Crystal  Symmetry  Functional  Result
Ba$_{2}$O$_{6}$RhRu  C2/m  DFT (r2SCAN)  volume 13.0 Å³/atom
GaGePd$_{6}$  P4/mmm  DFT (r2SCAN)  mean interband ε2 from 800 to 2500 nm 35